- CuH in P63mc: r²SCAN density 6.81 g/cc, E_hull (compound itself excluded from the hull) 116 meV per atom, E_coh 3.00 eV/atom [experimental value: density 6.39 g/cm³ (wurtzite)]
- SnF₂ in Fm3̄m, No. 225: r²SCAN net magnetic moment μ 0.0 μB/atom
- Na₅Sc₃O₆F₂ in R3̄m, No. 166: r²SCAN V/N 12 Å3/atom
- LiInO2 in I41/amd: r2SCAN+rVV10 net magnetic moment μ 0.0 μB/atom
- Si: the Si(001) surface with 2 P and 2 H added, structure b5d3bf: r²SCAN net change in energy since the start -3.33 eV
- Mn₂TeI₂ in P3̄m1, No. 164: r2SCAN+rVV10 V/N 35 Å3/atom
- Zn ZIF with Cl at position 2 and H at 4 and 5: PBE perturbation theory with r2SCAN-D4 force constants zero-frequency dielectric constant 2.07
- YPt in Pm3̄m, No. 221, (211) surface: r²SCAN surface formation energy 1.2 J m⁻²
- β-Be(OH)₂: r2SCAN+rVV10 formation energy from the elements -1.9 eV/atom [experimental value: formation enthalpy -905.8 kJ/mol, or -1.878 eV/atom (β, single crystal, 298.15 K, HF solution calorimetry)]
- SrHI in P4/nmm: r²SCAN formation energy from the elements -1.4 eV/atom
- AFI-structured AlPO₄ at a temperature of 370 K and a pressure of 5 bar, 10% SF6 in N2, emptied to 0.02 bar: PBE-D4 desorption percentage 38.3 %
- CsIr₂Pt₂Ga₄ in P4/mmm, No. 123: r2SCAN+rVV10 net magnetic moment μ 0.0 μB/atom